compound  case  method  remark  result
zinc interstitial in amorphous GeO₂  charge +2, mean over cells  r²SCAN  a learned potential made the glass  Bader charge of Zn (at the start of migration) 1.40 e; net spin moment (at the start of migration) 0.0 μB; distance from Zn to its nearest atom (at the start of migration) 1.96 Å; strain energy of the glass (at the start of migration) 1.78 eV
hydroxylated wz-ZnO(0001) (5.6 μ-OH nm⁻²)  surface Zn atom (bonded to 3 O, and to N of the adsorbate; 1.0 Å below the adsorbate-free surface's top heavy atom) beside intact adsorbed HfCp(NMe2)3, coverage 0.92 per nm²  r²SCAN on r²SCAN+rVV10 geometries  the slab has an unscreened polarization field; partly dissociated, with a bond stretched by over 18%; a bond of the surface opens  Bader charge of Zn (ground state) 1.25 e